First-principles data

YAuO (space group P4/nmm), (100) surface, 9.5 Å film by GGA-PBEsol => electron affinity 3.61 eV
Rb$_2$PdBr$_4$Cl$_2$ (space group I4/mmm, tetragonal), neutral point defect V$_\text{Cl}$, 36-atom cell, from the pure elements by r²SCAN => formation energy 1.21 eV
KNa$_2$BiBr$_6$ (space group R3, rhombohedral), neutral point defect K$_\text{i}$, 30-atom cell by r²SCAN+D3(BJ)-ATM => net spin moment of the cell 1 μB, largest spin moment on one atom 0.432 μB
tin monosulfide (space group Cmc2$_1$, orthorhombic), 2D form, 1 layer by HSE => ionization potential 5.12 eV [observed: SnS (Pnma): ionisation energy = 4.71 eV (single crystal, 300 K, XPS)]
Ti$_2$Ta$_2$Zn (space group Fmmm, orthorhombic), (010)-oriented surface, 6.5 Å film by GGA-PBEsol => density of states within about 0.2 eV of the Fermi level 1.458 states/eV per atom
AuCu (space group R-3m), (10-10) surface, 12.2 Å film by r²SCAN => density of states within about 0.2 eV of the Fermi level 0.286 states/eV per atom
Pb3SnS2Se2 (space group P4/mmm), (110) surface, 11.9 Å film by r²SCAN => surface energy 0.15 J/m²
Al$_3$BN$_2$P$_2$ (space group P3m1, trigonal), (11$\bar{2}$0)-oriented surface, 6.6 Å film by r²SCAN+D3(BJ)-ATM => computed band gap 2.04 eV
ScIrGa (space group P$\bar{6}$2m, hexagonal), (10$\bar{1}$0)-oriented surface, 6.1 Å film by r²SCAN => mean distance to the nearest neighbour 2.573 Å, distance between the film's outermost nuclei 4.460 Å, shortest distance between two atoms 2.509 Å
roterbärite (CuPdBiSe$_3$), (001)-oriented surface, 13.3 Å film by r²SCAN+D3(BJ)-ATM => electron affinity 4.58 eV
Sr$_2$AuBi (space group Fm$\bar{3}$m, cubic), (110)-oriented surface, 8.3 Å film by HSE => surface energy 0.51 J/m²
Ni$_2$In$_3$ (space group P$\bar{3}$m1, trigonal), point defect Na$_\text{In}$ (11-fold site), 1 in 27 by HSE => density of states within about 0.4 eV of the Fermi level 0.263 states/eV per atom
VW3Cr4 (space group P4/mmm) by r²SCAN => lattice constant a 2.991 Å, lattice constant c 11.90 Å, density 12.64 g/cm³, mean distance to the nearest neighbour 2.578 Å, shortest distance between two atoms 2.557 Å
AgCu4Bi (space group F-43m), Pt substituting for Ag, 1 in 4 by PET-OMat-S (machine-learned potential) => substitution energy -0.20 eV
CdP2 (space group Pna21), Ga substituting for P (site 2 of 2), 1 in 16 by r²SCAN => substitution energy 1.29 eV
Mg$_4$Zn$_3$O$_7$ (space group R3m, rhombohedral), point defect Ag$_\text{Mg}$ (site 3 of 4), 8.33% Ag by GGA-PBEsol => net spin moment of the cell 1 μB, largest spin moment on one atom 0.378 μB